Simulation summary

crystal & space group & functional & result \\
\hline
Zn2CdHgTe2Se2 & C2 & HSE06 hybrid DFT & mean distance from Se to its 4 nearest neighbours 2.587 Å; mean distance from Te to its 4 nearest neighbours 2.739 Å \\
Mg$_{2}$Hg$_{2}$SeS$_{3}$ & Pm & r2SCAN meta-GGA & mean distance from Se to its 4 nearest neighbours 2.582 Å; mean distance from S to its 4 nearest neighbours 2.524 Å \\
Cd$_{3}$Zn$_{3}$S$_{2}$Te$_{3}$Se & Pm & r2SCAN meta-GGA & mean distance from Se to its 4 nearest neighbours 2.600 Å; mean distance from Te to its 4 nearest neighbours 2.724 Å \\
Sn$_{2}$BiSbSe$_{4}$S & Cm & r2SCAN meta-GGA & mean distance from Se to its 4 nearest neighbours 2.910 Å; mean distance from S to its 4 nearest neighbours 2.859 Å \\
Mg5STe2Se2 & Cm & HSE06 hybrid DFT & mean distance from Se to its 4 nearest neighbours 2.588 Å; mean distance from Te to its 4 nearest neighbours 2.765 Å \\
Cu$_{2}$CdGeSe$_{3}$S & Cm & r2SCAN meta-GGA & mean distance from Se to its 4 nearest neighbours 2.476 Å; mean distance from S to its 4 nearest neighbours 2.347 Å \\
Mg$_{2}$Cd$_{8}$S$_{6}$TeSe$_{3}$ & Pm & HSE06 hybrid DFT & mean distance from Se to its 4 nearest neighbours 2.609 Å; mean distance from Te to its 4 nearest neighbours 2.741 Å \\
MgCd3Se2Te2 & Cm & r2SCAN meta-GGA & mean distance from Se to its 4 nearest neighbours 2.647 Å \\
Cu$_{4}$Zn$_{2}$Ge$_{2}$S$_{4}$TeSe$_{3}$ & P1 & HSE06 hybrid DFT & mean distance from Se to its 4 nearest neighbours 2.447 Å \\
ordered Hg$_{0.5}$Zn$_{0.5}$Se$_{0.125}$S$_{0.125}$Te$_{0.75}$ & P1 & GGA-PBEsol & mean distance from Se to its 4 nearest neighbours 2.627 Å \\
triclinic Ag$_2$BeSiTe$_3$Se & P1, no. 1 & HSE06 hybrid DFT & mean distance from Se to its 4 nearest neighbours 2.490 Å \\
Zn3STeSe & Cc & HSE06 hybrid DFT & mean distance from Se to its 4 nearest neighbours 2.480 Å; mean distance from Te to its 4 nearest neighbours 2.630 Å \\
Au$_{2}$HgSiSTe$_{2}$Se & Cm & GGA-PBEsol & mean distance from Se to its 4 nearest neighbours 2.625 Å; mean distance from Te to its 4 nearest neighbours 2.702 Å \\
MgCd2Se3 & Cc & HSE06 hybrid DFT & mean distance from Se to its 4 nearest neighbours 2.632 Å \\
Hg$_{2}$Zn$_{3}$SeS$_{3}$Te & Pm & r2SCAN meta-GGA & mean distance from Se to its 4 nearest neighbours 2.597 Å; mean distance from S to its 4 nearest neighbours 2.473 Å \\
MgAgInSe2S & Cm & r2SCAN meta-GGA & mean distance from Se to its 4 nearest neighbours 2.595 Å; mean distance from S to its 4 nearest neighbours 2.532 Å \\